- zinc-blende CdTe, In_Cd–P_Te, charge 0, atom: Cd with 1 P at 2.55 Å and 3 Te at 2.88 to 2.89 Å, 2.6 Å from the defect: HSE06 ΔSCF on r2SCAN geometries (remark: such values missed their lab check, which had only other elements) core-level Cd 3d binding-energy shift (relative to the perfect crystal) -0.20 eV
- non-crystalline Ga-Zn oxide of metal composition Ga:Zn = 1:1, 14 non-hydroxyl O atoms (those within 4 Å of the defect) at interstitial H (charge +1; as a hydroxyl; nearest metals Ga at 2.4 Å, Ga at 2.5 Å, Zn at 2.8 Å, Zn at 2.8 Å and Ga at 3.0 Å): DFT-r2SCAN (remark: not checked against measurements; a learned potential made the glass; without the cell's charged background, about 0.2 eV higher per unit of positive charge) mean initial-state O 1s binding-energy shift (relative to the same atoms without the defect) 0.20 eV
- wurtzite Al0.75Sc0.25N with hafnium substituted on 6.25% of cation sites and a compensating cation-vacancy concentration of 2.08% of cation sites, (0001) film at -1% biaxial strain, one quasi-random Al32Sc12Hf3N48 cell, uniform polarization reversal through the layered hexagonal structure: DFT-r2SCAN (remark: the same calculation in r2SCAN+rVV10 missed its lab check; real films switch at far lower fields) intrinsic coercive field from the path's steepest slope (forward) 24.4 MV/cm, intrinsic coercive field from the path's steepest slope (backward) 24.1 MV/cm
- Au at the Ru(0001)/O-terminated α-quartz SiO2(0001) coincidence interface, one solute atom per 0.82 nm², matched at 13:4 surface cells, rotated by 13.9°, SiO2 strained by -0.9% and -0.9%: DFT-r2SCAN (remark: not checked against measurements; an idealized interface, with no sites tried inside the SiO2) segregation energy from a substitutional site in bulk Ru (negative if bound) (most stable site) -1.11 eV
- aqueous oxidation of the Si-Si bond of SiH(OH)-SiH2 in the ring SiH(OH)(SiH2)5 (a cluster model of amorphous silicon) by peracetic acid, 3 further explicit waters, etchant at 1 mol/L, multistep oxidation: r2SCAN-D4/SMD//B3LYP-D4 (remark: this method missed its lab check) Gibbs energy of the reactant complex relative to the separated reactants (25 °C) 16.2 kJ/mol, Gibbs energy of the intermediate relative to the separated reactants (adduct, 25 °C) 55.2 kJ/mol, Gibbs energy of the second transition state relative to the separated reactants (Si-O forms, Si-Si breaks and O-O breaks, 25 °C) 45.0 kJ/mol, Gibbs energy of the product complex relative to the separated reactants (25 °C) -488.3 kJ/mol
- β-Ga2O3, Se_O, on the O site with 3 Ga neighbours at a mean 1.91 Å, net spin 0 μB at charge +2 and 1 μB at charge +1: DD-r2SCAN (remark: a lower electronic state was found; one charge is never the lowest (negative U); such values missed their lab check) relaxation energy (charge +2, from the geometry of charge +1) 2.54 eV, relaxation energy (charge +1, from the geometry of charge +2) 2.45 eV
- W(110) surface with a 1/2 ML (2×1) oxygen overlayer in threefold sites, surface W atom (bonded to O and 10 W, and to S of the adsorbate; 1.1 Å below the adsorbate-free surface's top heavy atom) beside reacted EtSH (split into C2H5S (on W) and H (on W)), coverage 0.88 per nm²: RPBE ΔSCF on r2SCAN+rVV10 geometries (remark: its lab check passed, but had no case like this; other products may be lower) core-level W 4f7/2 binding energy (from the Fermi level, calibrated to one measured line) 31.55 eV, core-level W 4f7/2 binding-energy shift (relative to the substrate's own line) 0.16 eV
- Ba-doped m-Hf0.5Zr0.5O2 (P21/c), 3.12 cat% Ba, with 1.56% compensating O vacancies, clamped to the polar phase's (111) plane at +2% biaxial strain, in its own lowest orientation, one quasi-random Zr16Hf15BaO63 cell: r2SCAN+rVV10 (remark: not checked against measurements) energy relative to the polar Pca21 film -8.6 meV per formula unit
- a single Mo adatom on Ta(110) with Mn in a quarter of its top layer: transition-state theory on PBEsol (remark: not checked against measurements; the clean slab's structure differs between functionals; the added element's arrangement is assumed) rate per path of hopping in the easiest direction (25 °C) 9.8e-19 s⁻¹, rate per path of hopping in the easiest direction (100 °C) 1.4e-12 s⁻¹, rate per path of hopping in the easiest direction (250 °C) 1.4e-05 s⁻¹, rate per path of hopping in the easiest direction (400 °C) 0.11 s⁻¹
- a shorted capacitor of polar (Pca21) Hf0.5Zr0.5O2 (001) between W(110) electrodes, 8 cation planes thick, ordered alloy, bcc W strained to fit the film, abrupt single-domain model, polarization counted from cubic fluorite, polarized from bottom to top, with one added H atom in the bottom electrode, one per 79 Å², neutral cell, planes counted from the interface that the polarization points away from: r2SCAN+rVV10 (remark: not checked against measurements) defect-induced band shift relative to the Fermi level in cation plane 1 -0.02 eV, defect-induced band shift relative to the Fermi level in cation plane 2 -0.01 eV, defect-induced band shift relative to the Fermi level in cation plane 3 -0.01 eV, defect-induced band shift relative to the Fermi level in cation plane 4 -0.01 eV, defect-induced band shift relative to the Fermi level in cation plane 5 0.00 eV, defect-induced band shift relative to the Fermi level in cation plane 6 0.00 eV
- rutile TiO2 (space group P42/mnm), Pt on Ti's site, net spin 2 μB at charge +2 and 1 μB at charge +1: HISS (remark: the spin is unsure; the carrier changes its orbital on the way; depends on the cell's size; such barriers missed their lab check, and real ones can be far lower) Marcus capture barrier (electron capture at charge +2) 1.08 eV
- Zr at the Σ5 (001) twist boundary in face-centred cubic Cu, substituting for Cu 1.1 Å from the boundary plane, one solute atom per 0.64 nm²: DFT-r2SCAN (remark: this method missed its lab check; may depend strongly on the coverage) segregation energy from a substitutional site in bulk Cu (negative if bound) -0.59 eV
- excess Co atom in non-crystalline AlN, charge 0, mean over cells' lowest sites: PBEsol on r2SCAN geometries (remark: not checked against measurements; a learned potential made the glass) solution energy (against bulk Co) 1.65 eV, solution energy (against a free Co atom) -4.17 eV
- initially clean Ir(100) after adsorption of 3.4 I atoms per nm², 1.18 nm² cell: r2SCAN+rVV10 number of broken back bonds in the cell 0
- F-43m GaSb host with tellurium incorporated at 3.12% of the antimony lattice positions (5.5×10²⁰ cm⁻³), periodic array of neutral dopants, at the undoped r2SCAN+rVV10 lattice, no spin-orbit coupling: DFT-r2SCAN (remark: not checked against measurements; the sampled k-points may miss some valleys) Fermi level above the conduction band edge 0.534 eV
- bare Si(111), with adatoms and rest atoms (2×2), C atom (in C5H7O2; bonded to 3 H and C; one of 2 alike) of reacted acetylacetone (enol) (split into C5H7O2 (on Si) and H (on Si)), coverage 0.65 per nm²: HSE06 ΔSCF on r2SCAN+rVV10 geometries (remark: not checked against measurements; the real surface's full reconstruction is left out; other products may be lower; less sure, as electrons probably drifted into a level that the hole pulls down) core-level C 1s binding-energy shift (relative to C bonded to 3 H and C in gaseous Hacac, a mean over 2 such atoms) -0.78 eV
- bare monoclinic HfO2(001) substrate, ordered monolayer of the carboxylic acid C7HF5O2 (R-COOH → RCOO* + H*, R = pentafluorophenyl, H* on a surface anion), 3.79 molecules per nm², 2 per cell: rev-vdW-DF2 (remark: this kind of calculation missed its lab check; such changes were mostly too negative; the surface may rebuild to a lower form; includes a rearrangement of the surface) change in work function on coating (the step in the vacuum level, with no band bending) -0.85 eV
- bare Ge(100)-p(2×2) surface with asymmetric dimers, one impact of a neutral 15 eV Ar atom, incident along the normal, on a line that passes 1.00 Å from Ge 1.6 Å below the top and 1.57 Å from Ge 3.0 Å below the top, slab at 0 K: r2SCAN molecular dynamics (remark: one trajectory, not a mean) kinetic energy of the atoms that stay (at the run's end, after 549 fs) 3.00 eV, gain in potential energy (at the run's end, after 549 fs) 4.81 eV, energy carried off by the damping that stands for the surrounding solid (at the run's end, after 549 fs) 3.40 eV
- parallel AbC AbC-stacked bilayer ZnCl2 (CdI2-type), sites lettered from the bottom, anions in capitals: r2SCAN+rVV10 (remark: not checked against measurements) calculated band gap 5.20 eV
- Al(CH2CHCH2)(N(CH3)2) on the Al-terminated Ni2Al3(10-11) surface: rev-vdW-DF2 (remark: this method missed its lab check) formation energy (against Al(s), CH4(g), NH3(g) and H2(g)) 2.29 eV
- β-SiC, B_C–B_C, 3C polytype, charge -1, spin 1/2, about C2v symmetry: r2SCAN on HSE06 geometries net spin on all the B atoms 0.47 electrons, net spin on all the C atoms 0.28 electrons, net spin on all the Si atoms 0.25 electrons
- a-In–Ga–Zn–O with cation ratio In:Ga:Zn = 2:3:1, Ga atom (bonded to 4 O; to 5 O without the defect; 2.36 Å from the defect) at an O vacancy (charge 0; the missing O was bonded to 2 In and 2 Ga; nearest metals In at 1.9 Å, Ga at 1.9 Å, Ga at 2.4 Å, In at 2.4 Å and In at 3.6 Å): DFT-r2SCAN (remark: not checked against measurements; a learned potential made the glass; with the core hole its sign may differ) initial-state Ga 1s binding-energy shift (relative to its element's mean in the defect-free film) 0.25 eV, initial-state Ga 1s binding-energy shift (relative to the same atom without the defect) -0.15 eV
- amorphous In2O3, O atom (bonded to 4 In; 3.68 Å from the defect) at an O vacancy holding two H (charge +2; as one H on metal and a hydroxyl; the missing O was bonded to 4 In; nearest metals In at 2.0 Å, In at 2.3 Å, In at 2.4 Å, In at 2.9 Å and In at 4.0 Å): DFT-r2SCAN (remark: such values missed their lab check; a learned potential made the glass) quadrupole coupling C_Q of ¹⁷O 3.50 MHz, field-gradient asymmetry η 0.20
- 4H-SiC (P63mc) with O on 1.56% of the C sites (7.6×10²⁰ cm⁻³), periodic array of neutral dopants, site beside 4 Si (quasi-cubic), at the undoped r2SCAN lattice, site symmetry m, no spin-orbit coupling: DFT-r2SCAN (remark: not checked against measurements; another form is close in energy, and other methods may prefer it; other states lie between the host-like edges) calculated change in the band gap on doping (between the host-like band edges) 0.062 eV